First-principles data

PBEsol run on Ga₃AlN₃P (R3m, no. 160), +2% (0001) biaxial strain finished: energy relative to the unstrained cell = 10.58 meV/atom, mean in-plane stress, positive in tension = 6.344 GPa
MACE-MPA-0 (machine-learned potential) run on TiMnRhGe (F-43m), -1.6% biaxial strain in the (001) plane finished: energy relative to the unstrained cell = 4.759 meV/atom, mean in-plane stress, positive in tension = -3.432 GPa
PBEsol run on zinc-blende AlAs (F4̄3m, no. 216), +3% strain along [110], no Poisson relaxation finished: energy relative to the unstrained cell = 8.128 meV/atom, uniaxial stress, positive in tension = 3.713 GPa
r2SCAN run on BaTiP₂S₈ (P3̄, no. 147), +4.5% equibiaxial strain in (0001), other strain components zero finished: energy relative to the unstrained cell = 24.63 meV/atom, mean in-plane stress, positive in tension = 3.496 GPa
rev-vdW-DF2 run on HfSe₂ (R3̄m, no. 166), +1.5% (0001) biaxial strain finished: energy relative to the unstrained cell = 4.547 meV/atom, mean in-plane stress, positive in tension = 1.868 GPa
GFN1-xTB (tight binding) run on laitakarite (Bi₄Se₃), under uniaxial strain of -3% in the [11̄00] direction finished: energy relative to the unstrained cell = 3.930 meV/atom, uniaxial stress, positive in tension = -1.488 GPa
PET-OMat-S+D3(BJ) (machine-learned potential) run on ZrSn2S3Se3 (P3m1), +1% biaxial strain in the (0001) plane finished: energy relative to the unstrained cell = 1.946 meV/atom, mean in-plane stress, positive in tension = 1.259 GPa
PET-OMAD-S (machine-learned potential) run on BeMgCd₂Te₄ (P4̄2m, no. 111), -1.6% (001) biaxial strain finished: energy relative to the unstrained cell = 2.362 meV/atom, mean in-plane stress, positive in tension = -0.802 GPa
GFN1-xTB (tight binding) run on GeSi₅ (P3m1, no. 156), -2.25% (0001) biaxial strain finished: energy relative to the unstrained cell = 13.12 meV/atom, mean in-plane stress, positive in tension = -4.308 GPa
r²SCAN+D4 run on NaAg4Cl5 (I4/mmm), +1.5% uniaxial strain along [001] finished: energy relative to the unstrained cell = 0.709 meV/atom, uniaxial stress, positive in tension = 0.703 GPa
HSE06 run on Ti₃Pd₅ (P4/mmm, no. 123), +1.6% equibiaxial strain in (110), other strain components zero finished: energy relative to the unstrained cell = 9.566 meV/atom, mean in-plane stress, positive in tension = 5.987 GPa
PBEsol run on B1 YN, strained +1.2% in shear between [001] and [110] finished: energy relative to the unstrained cell = 0.816 meV/atom, shear stress = 1.531 GPa
optB88-vdW run on α-SnSe (Pnma), +2.25% shear strain between [010] and [100] finished: energy relative to the unstrained cell = 0.236 meV/atom, shear stress = 0.126 GPa
PET-OMAD-S (machine-learned potential) run on Hg₂Zn₃S₂Te₃ (R3m, no. 160), strained +1.5% in shear between [11̄00] and [112̄0] finished: energy relative to the unstrained cell = 0.379 meV/atom, shear stress = 0.305 GPa
EAM (force field) run on TaPd (P4/nmm, no. 129), under uniaxial strain of -1.6% in the [100] direction finished: energy relative to the unstrained cell = 0.701 meV/atom, uniaxial stress, positive in tension = -0.797 GPa
r2SCAN run on wurtz-stannite Cu₂CdSiS₄, +1.5% strain along [010], no Poisson relaxation finished: energy relative to the unstrained cell = 1.517 meV/atom, uniaxial stress, positive in tension = 1.678 GPa